DFT results

InSiTe3 (P-31m), Sr_In, x_Sr = 12.5%; DFT-LDA; calculated largest gap near E_F 0.394 eV; calculated occupied-unoccupied gap 0.000 eV
Ti3B4 (Immm), (100) surface, 7.6 Å film; GGA-PBEsol; electronic DOS in a window of about ±0.2 eV centered on the Fermi energy 0.473 states/eV per atom
YNbSn (P4/nmm); HSE; calculated VBM–CBM gap 0.00 eV
La2PbO5 (Pbam); MACE-MPA-0 (machine-learned potential); bulk modulus B 124 GPa
Na4MgSi2Se6 (C2), Mg_Na (q = 0) (site 3 of 4), pure-element reservoirs, 26-atom supercell; HSE (remark: doubtful: it includes the strain energy of another functional's geometry); formation energy E_f 1.98 eV
Sr2Rh2Ga3 (C2/m); r²SCAN; cell parameter a 11.10 Å; b 3.994 Å; lattice constant c 7.651 Å
Na2PbMnCl6 (R3), Se_Cl (site 1 of 2), site fraction 1/24; r²SCAN+rVV10 (remark: doubtful: it includes the strain energy of another functional's geometry); ΔE_sub 2.78 eV
Li2HfF6 (P-31m), H_i (q = 0), pure-element reservoirs, 27-atom supercell; SevenNet-0+D3(BJ) (machine-learned potential) (remark: doubtful: the cell's symmetry or starting geometry may have kept it from a lower structure); formation energy E_f 2.40 eV
Sc4Au2CuGa(11-20) surface (R-3m), 4.7 Å thick; r²SCAN; surface energy γ 1.25 J/m^2
Y3NiGa3Sn2 (P-62m), (10-10) surface, 18.7 Å film; HSE03; calculated VBM–CBM gap 0.00 eV
Zr3TiCd2Au2 (P21/m); PET-OMat-S (machine-learned potential); bulk modulus B 98 GPa
Cs2PdH2(001) surface (Pnnm), 8.1 Å thick; mTASK; ionisation energy 2.34 eV
Ba2Pd4ZnIn3 (C222), Pd_In (q = 0) (4-fold site), pure-element reservoirs, 30-atom supercell; GGA-PBEsol; formation energy E_f 0.59 eV
Nb2SnReSe8 (Cm); TASK; electronic DOS in a window of about ±0.4 eV centered on the Fermi energy 0.327 states/eV per atom
Hf5Ti5Ge6 (Amm2), V_Ge (q = 0) (site 3 of 4), pure-element reservoirs, 32-atom supercell; GGA-PBEsol; formation energy E_f 4.27 eV
In5Te2SeS2 (C2/m), Se_Te (q = 0), pure-element reservoirs, 30-atom supercell; r²SCAN+SOC; formation energy E_f -0.44 eV
RaIn2P2 (P63/mmc), neutral P interstitial, 30-atom cell; SCAN0 (remark: doubtful); calculated largest gap near E_F 0.332 eV; calculated occupied-unoccupied gap 0.000 eV
Cd5HgSeTe5 (P3m1), V_Cd (q = 0) (site 5 of 5), calculated in a cell of 36 atoms; HSE (remark: doubtful); calculated largest gap near E_F 0.661 eV; total spin moment per cell 0.500 μB; largest local magnetic moment (spin contribution) 0.073 μB
Mn3Co2(001) surface (C2/c), 5.8 Å thick; DFT-LDA (remark: doubtful); electronic DOS in a window of about ±0.2 eV centered on the Fermi energy 1.518 states/eV per atom; spin polarization near the Fermi level -8.07 %; largest local magnetic moment (spin contribution) 3.212 μB
MoRh2Al (P4/mmm), (110) surface, 6.0 Å film; GGA-PBEsol; surface energy γ 2.76 J/m^2
LaZrTe3 (C2/m), Ti_Zr, site fraction 1/6; GGA-PBEsol; ΔE_sub 0.59 eV
Sr2NbN3(001) surface (C2/c), 6.2 Å thick; HSE; ionisation energy 4.33 eV
SrMg2Rh (Cmcm), Ca_Mg, site fraction 1/16; r²SCAN+SOC (remark: doubtful: it includes the strain energy of another functional's geometry); ΔE_sub 0.34 eV
Hf4ZrS4Se6 (Cm), ultrathin sheet, 1 ML; HSE06+D3(BJ); calculated lowest direct bandgap 1.470 eV
NiNbO4 (I4_1md); GGA-PBEsol; volume 10.4 Å³/atom
MoSi2-type Au2Al, Zn_Al, site fraction 1/16; GGA-PBEsol; electronic DOS in a window of about ±0.4 eV centered on the Fermi energy 0.260 states/eV per atom
Mg6S5Se(010) surface (C2/m), 5.5 Å thick; SCAN+rVV10; E_vac − E_CBM 3.70 eV
MnAl11Au (Cm); GGA-PBEsol; electronic DOS in a window of about ±0.4 eV centered on the Fermi energy 0.437 states/eV per atom
LaAgO (P4/nmm), Au_Ag, site fraction 1/8; OFR2 (remark: doubtful: it includes the strain energy of another functional's geometry); ΔE_sub -0.81 eV
VMoC (Pca2_1), B_C, site fraction 1/8; r²SCAN; electronic DOS in a window of about ±0.4 eV centered on the Fermi energy 0.508 states/eV per atom
Zr4AuAg(110) surface (P4/mmm), 6.9 Å thick; r²SCAN+D3(BJ); surface energy γ 2.12 J/m^2
SrMgSi (Pnma); HSE12s; calculated VBM–CBM gap 0.29 eV